crystal, case, functional, remark, ΔE_des of the etch product [eV]
β-ZrF4(100) with one added ZrF4 unit, "reaction Zr(CH3COO)2* + 2 F* → ZrF2(CH3COO)2(g) at the added Zr atom (originally bonded to 6 F), 1.54 nm² cell", HSE06-D3(BJ)//r2SCAN+rVV10, not checked against measurements, 2.80
α-AlF3(01-12) with one extra AlF3 formula unit, "reaction Al(CF3COO)2* + F* → AlF(CF3COO)2(g) at the added Al atom (originally bonded to 5 F), 1.92 nm² slab cell", ωB97M-V//r2SCAN+rVV10, not checked against measurements, 4.39
(-111) HfF4, "reaction Hf(NMe2)3* + F* → Hf vacancy + HfF(NMe2)3(g) at a top Hf atom (originally bonded to 6 F), 1.78 nm² slab cell", r2SCAN+rVV10, not checked against measurements; a state may be metastable, 3.61